r²SCAN gives Zr5Te4 (space group I4/m) (+1.6% biaxial strain in the (001) plane) a density of states within about 0.2 eV of the Fermi level of 0.626 states/eV per atom, an energy relative to the unstrained cell of 5.123 meV/atom and a mean in-plane stress, positive in tension of 1.904 GPa.
rVV10 gives C4H12Si (space group Pnma, no. 62) (at 2 GPa) a mean electron mass of 0.57 m_e.
LMBJ predicts that F1 Na3 Te1 (space group Pm-3m, no. 221) (+1.5% biaxial strain in the (001) plane, other dimensions held) has a hole mass (harmonic mean over directions) of 1.148 m_e.
LDA gives Al1 Se1 (space group I4/mmm, no. 139) (remark: doubtful: the gap is so narrow that the bands may be crossed or inverted) a theoretical smallest direct gap of 1.219 eV.
SevenNet-l3i5 (machine-learned potential) gives ordered In0.6Al0.4As0.8Sb0.2 (space group R3m, no. 160) (remark: without LO-TO splitting) a top optical phonon of 346 cm-1.
HISS gives chalcopyrite ZnSnSb2 (-1.5% uniaxial strain along [100]) a theoretical band gap of 0.9 eV. Experimentally, unstrained ZnSnSb2 (chalcopyrite, I-42d) has a band gap of 0.4 eV (298 K).
r2SCAN+D3(BJ) predicts that Ga1 In5 Se6 (space group Cm, no. 8) (+1% biaxial strain in the (001) plane) has an energy relative to the unstrained cell of 1.530 meV/atom and a mean in-plane stress, positive in tension of 0.865 GPa.
r²SCAN gives Mo1 Si4 Ti3 (space group Pm, no. 6) (-1.5% biaxial strain in the (001) plane) a volume of 14 Å³/atom.